Simulation summary

r2SCAN+rVV10 run on SiH4 on the Si(100)-(2×1):H surface, one H on every dimer atom, coverage 0.85 per nm², intact finished: shortest nonbonded distance from adsorbate Si to surface H = 2.96 Å, largest change in Si-H bond length on adsorption = 0.004 Å
r2SCAN-D4/SMD//B3LYP-D4 with 12 explicit outer waters run on aqueous-phase conversion of [MnO3(OH)]⁻ to [MnO4]²⁻ with release of H⁺ (remark: the same calculation in ωB97M-V/SMD missed its lab check; the method's mean absolute error on like measurements is 2.6 log units; a relaxation didn't converge) finished: pKa at 25 °C = 4.5
HSE06 (relaxed in HSE06) run on nitrogen substituting for oxygen in amorphous indium zinc oxide with In:Zn = 5:1, at an O site originally bonded to In at 2.06 Å, In at 2.13 Å, In at 2.24 Å (remark: a learned potential made the glass; not checked against measurements, and a related check on crystals missed; the RPA puts such levels lower in energy; one site in one model; includes a lasting rearrangement of the glass) finished: transition level below conduction band (+1/-1) = -0.15 eV
optB88-vdW//r2SCAN+rVV10 run on TiN(111) with a full monolayer of O at the next-layer N lattice sites and 1/3 ML H bonded to O, trimethylaluminium adsorbed, 0.93 nm² cell (remark: not checked against measurements) finished: molecular adsorption energy (negative if bound) = -1.61 eV
HSE06 run on B-Ta2O5 [C2/c, monoclinic], Mo_Ta center (remark: a charge may not be stable) finished: lowest stable charge = -3 e
rev-vdW-DF2 run on elementary step PF3* → PF2* + F* on the Si-terminated (011) surface of MnP-type RhSi (axes b < a < c) (remark: not checked against measurements) finished: reaction energy (each species adsorbed separately) = -0.85 eV
B3LYP-D4/C-PCM with 12 explicit outer waters run on aqueous [Zr(O2)(OH)3(H2O)]⁻, roughly trigonal prismatic, singlet, ligand bound by 2 O; ligand, in any protonation state: peroxide finished: mean bond length from Zr to the ligand's O = 2.070 Å, mean bond length from Zr to hydroxide = 2.079 Å, mean bond length from Zr to water = 2.284 Å, number of hydrogen bonds donated to the outer waters = 4, number of hydrogen bonds accepted from the outer waters = 8
r2SCAN run on amorphous In-Ga-Zn oxide (In:Ga:Zn = 3:1:2), 11 O atoms (those within 4 Å of the defect) at an O vacancy (charge 0; the missing O was bonded to 2 In and 2 Zn; nearest metals Zn at 1.7 Å, In at 2.0 Å, Zn at 2.3 Å, In at 2.5 Å and In at 3.2 Å) (remark: not checked against measurements; a learned potential made the glass; it may ionize in a larger cell) finished: mean initial-state O 1s binding-energy shift (relative to the same atoms without the defect) = 0.13 eV
RPBE ΔSCF on r2SCAN+rVV10 geometries run on bare Rh(111), Co atom (in C6H5CoO; bonded to 6 C, and to 2 Rh of the surface) of the adsorbed product of the step CoCp(CO)2 → Co(C5H5)(CO)* + CO*, coverage 1.01 per nm² (remark: its lab check passed, but had no case like this; its calibration, in a metal, may not carry over; the product may have lower forms; less sure for a transition metal in a compound) finished: core-level Co 2p3/2 binding energy (from the Fermi level, calibrated to one measured line) = 778.73 eV
HSE06 run on O on Se's site in free-standing monolayer 2H-WSe2 (remark: a lower bound, as the guest's own compounds aren't counted; not checked against measurements) finished: formation energy when neutral (W-rich, with O from O2 gas) = -2.33 eV, formation energy when neutral (Se-rich, with O from O2 gas) = -1.36 eV
r2SCAN+rVV10//rev-vdW-DF2 run on ring-opening step cyclo[BBB]* → BBB* on the Mo(321) surface (remark: not checked against measurements) finished: reaction energy (each species adsorbed separately) = -0.30 eV
PBE0-D3(BJ) run on gas-phase reaction SnH2(thf) → SnH2 + THF, thf: tetrahydrofuran finished: Sn-O distance to the leaving ligand in the reactant = 2.344 Å, total Wiberg-Mayer bond order to the leaving ligand = 0.31, relaxed force constant of the bond that breaks = 62 N/m, Bader charge on the leaving ligand in the reactant = 0.04 e, electronic dissociation energy to unrelaxed fragments = 81 kJ/mol
rev-vdW-DF2 run on Ru(C5H5)(CO)2I (solid), molecular crystal, space group P21/c, 4 formula units per primitive cell, an ordered model of a disordered crystal (remark: this method missed its lab check on differences between like compounds; this functional's sublimation energies depend on the pseudopotentials) finished: static sublimation energy (no vibrations) = 101.6 kJ/mol, sublimation enthalpy at 298 K = 96.5 kJ/mol, energy to separate the crystal into unrelaxed molecules = 103.1 kJ/mol, energy change of a free molecule on relaxing from its shape in the crystal = -1.4 kJ/mol
rev-vdW-DF2 run on the reaction cyclo[CH(SiI3)CHCHCHCH]* → (Cp)* + SiI3* on Ni/Si-terminated NiSi(111) (remark: this method missed its lab check) finished: activation barrier from the adsorbed reactant = 0.61 eV, energy of the transition state relative to the gas-phase reactant = -1.51 eV
RPBE run on epitaxial two-monolayer Ti film constrained to the in-plane lattice of its Ta(110) substrate (remark: the added element's arrangement is assumed) finished: work function = 3.97 eV
HSE06 on r2SCAN+rVV10 geometries run on perovskite CaTiO3 with 6 Ti replaced by Hf in a supercell of 8 formula units, one quasi-random cell, stress-free, space group P1 (remark: not checked against measurements) finished: computed band gap = 4.85 eV
r2SCAN+rVV10 run on a free-standing (011) film of 3 cation layers cut from antipolar orthorhombic (Pbca) HfO2, indexed on a 10.0 × 5.2 × 5.0 Å cell, bare (remark: not checked against measurements; the film left that phase as it relaxed, and what it became depends on the search) finished: mean bond length of O bound to 2 cations (at the surface) = 1.97 Å, mean Bader charge of O bound to 2 cations (at the surface) = -1.24 e, mean bond length of O bound to 3 cations (at the surface) = 2.13 Å, mean Bader charge of O bound to 3 cations (at the surface) = -1.32 e
B2GP-PLYP-D3(BJ)//ωB97X-D3(BJ) run on F-loss channel forming RhO⁻ in DEA to gaseous RhOF (remark: not checked against measurements) finished: thermochemical threshold energy at 0 K = 2.53 eV
r2SCAN run on 4H-SiC [P6_3mc, hexagonal], Mg_C center, 4H polytype, quasi-cubic (k) C site, charge +2, 2 unpaired electrons, Mg relaxed off the site finished: displacement of Mg from the lattice site = 0.75 Å
rev-vdW-DF2 run on CH3C(O)O adsorbed on O-precovered Ir(111) with 9.7 O atoms per nm², 1.03 nm² cell (remark: the layer rearranges into a higher form than its reference, and a lower one may exist; the search may have missed a lower arrangement of the layer) finished: net Bader charge on the adsorbate = -0.40 e, work function change on adsorption = -0.83 eV, highest harmonic wavenumber of the adsorbate = 3079 cm-1
rev-vdW-DF2 run on SiHOCH(CH2N(CH3)2)(CH3)* → dmap* + SiH* on Si-terminated NiSi2(111), dmap: 1-dimethylamino-2-propoxide (remark: this method missed its lab check) finished: activation barrier from the adsorbed reactant = 0.20 eV
LAK on r2SCAN geometries run on amorphous-phase InGaZnO4, In atom (neighbours O at 2.12, 2.12, 2.13, 2.14 and 2.22 Å; nearest metal Zn at 3.12 Å; 5.06 Å from the defect) at an O vacancy holding one H (charge 0; as H on metal; the missing O was bonded to 2 In, 1 Ga and 1 Zn; nearest metals In at 1.9 Å, In at 2.1 Å, Zn at 2.2 Å, Ga at 3.3 Å and Ga at 3.4 Å) (remark: not checked against measurements; a learned potential made the glass; it may ionize in a larger cell; the isotropic part lacks core polarization; this form is never the stable one in HSE06) finished: isotropic ¹¹⁵In hyperfine coupling = 93.0 MHz, principal ¹¹⁵In hyperfine value (smallest in size) = 92.0 MHz, principal ¹¹⁵In hyperfine value (middle in size) = 92.0 MHz, principal ¹¹⁵In hyperfine value (largest in size) = 94.0 MHz
PBE0-D3(BJ)/SMD//B3LYP-D4 with no outer waters run on the aqueous equilibrium [Cr(H2O)6]³⁺ + NH3 ⇌ [Cr(NH3)(H2O)5]³⁺ + H2O (remark: the same calculation in ωB97M-V/SMD missed its lab check; the method's mean absolute error on like measurements is 8.8 log units) finished: log10 of the binding constant at 25 °C = 8.9
PBEsol run on RhScSi2 [Pnma, orthorhombic], r2SCAN structure, axes b < a < c finished: mean Fermi velocity = 4.80 ×10⁵ m/s
HSE06 run on single germanium vacancy near the boundary between SiO2 and (001) Si0.75Ge0.25 pseudomorphically strained to silicon, 0.5 Å into the Si0.75Ge0.25 from interface 1, at a site bonded to 1 Ge + 3 Si (remark: one site in one model; one charge is only metastable; includes a wider rearrangement of the stack; a lower state of another sort isn't counted; this method missed its lab check) finished: transition level above valence band of amorphous SiO2 (-1/-2) = 5.27 eV, transition level below conduction band of amorphous SiO2 (-1/-2) = 2.20 eV
scalar-relativistic MP2 run on an isolated pair of neutral Li and Ca atoms, lowest electronic state found, head-on collision, by centre-of-mass energy (remark: not checked against measurements) finished: distance of closest approach (at 1 eV) = 2.402 Å, distance of closest approach (at 3 eV) = 1.866 Å, distance of closest approach (at 10 eV) = 1.291 Å, distance of closest approach (at 30 eV) = 0.966 Å, distance of closest approach (at 100 eV) = 0.644 Å, distance of closest approach (at 300 eV) = 0.4198 Å
PBEsol run on Ag [Fm-3m, cubic], atomic Cl_ads on the (111) face, unreconstructed, with the A step (close-packed, with a square microfacet), on the vicinal (557) surface with terraces 14.1 Å wide, one Cl per 8.6 Å of step, with Cl at the step, in an hcp hollow, bonded to 2 Ag of the step's edge and 1 Ag of the terrace (remark: converged only to about 0.04 eV) finished: change in the work function from the clean surface's = 0.35 eV
LAK on r2SCAN geometries run on amorphous multicomponent oxide with In, Ga and Zn cations in a mole ratio of 1:3:2, Zn atom (bonded to 5 O; 2.45 Å from the defect) at interstitial H (charge -1; as a hydroxyl; nearest metals Zn at 2.4 Å, In at 2.7 Å, In at 2.8 Å, Ga at 2.8 Å and Ga at 3.0 Å) (remark: such values missed their lab check; a learned potential made the glass; it may ionize in a larger cell; metals trap two of the electrons, and in HSE06 such forms are almost never as stable as charge +1) finished: quadrupole coupling C_Q of ⁶⁷Zn = -17.6 MHz
HSE06-D3(BJ)//r2SCAN+rVV10 run on alpha-cristobalite SiO2 (101) surface, single silanol coverage 4.9 /nm², reaction O-H* + AlMe2Cl → O-AlMeCl* + CH4 (first ligand exchange), 1.63 nm² cell (remark: r2SCAN+rVV10 missed its lab check on barriers) finished: activation barrier (from the adsorbed state) = 0.70 eV, transition-state energy (relative to the separated reactants) = -0.79 eV, reverse barrier (from the adsorbed products) = 2.16 eV
PBE0-D3(BJ) on r2SCAN+rVV10 geometries run on Si32P4O74 supercell representing PSG with Si/P = 8, reaction P=O + H2O → P(OH)-OH of one molecule with one P=O bond, lowest found in a search over such bonds (remark: barely checked against measurements; the glass is a bond-switching model; probably about 0.2 eV too low, to judge by coupled cluster on molecules) finished: transition-state energy (relative to the free gas and the empty glass) = 0.84 eV
ωB97X-D3(BJ) run on gaseous RuOF2, name: difluorooxoruthenium finished: zero-point energy = 0.184 eV
PBEsol ΔSCF on r2SCAN+rVV10 geometries run on W(110) surface with a 1/2 ML (2×1) oxygen overlayer in threefold sites, surface W atom (bonded to 14 W; 3.4 Å below the surface's top heavy atom; one of 16 alike) (remark: its lab check passed, but had no case like this) finished: core-level W 4f7/2 binding energy (from the Fermi level, calibrated to one measured line) = 31.40 eV, core-level W 4f7/2 binding-energy shift (relative to the substrate's own line) = 0.01 eV